Calculated properties

compound  symmetry  case  functional  remark  result
MnFePt2Ni4  Pmm2  neutral Mn vacancy, 32-atom cell  DFT (PBEsol)  -  electronic DOS in a window of about ±0.4 eV centered on the Fermi energy 0.899 states/eV per atom; spin polarization near the Fermi level -14.28 %; total magnetic moment per cell 34.63 μ_B; maximum atom-resolved spin moment 3.400 μ_B
tetragonal Sc$_{2}$RuNi  P4/mmm, No. 123  gold incorporated on the nickel sublattice (AuNi), 1/8 substitution  r2SCAN+SOC  -  electronic DOS in a window of about ±0.4 eV centered on the Fermi energy 0.417 states/eV per atom
tetragonal TaMo$_{2}$CrN$_{2}$  P4mm, No. 99  lead incorporated on the tantalum sublattice (PbTa), 1/4 substitution  MS0  doubtful  electronic DOS in a window of about ±0.4 eV centered on the Fermi energy 0.364 states/eV per atom; spin polarization near the Fermi level -4.88 %; total magnetic moment per cell 6.993 μ_B; maximum atom-resolved spin moment 2.212 μ_B
cubic V$_{3}$Mo$_{5}$  Im-3m, No. 229  neutral vanadium-site vacancy (v$_{V}$), periodic cell with 32 atoms  hybrid DFT (HSE06)  -  electronic DOS in a window of about ±0.4 eV centered on the Fermi energy 0.590 states/eV per atom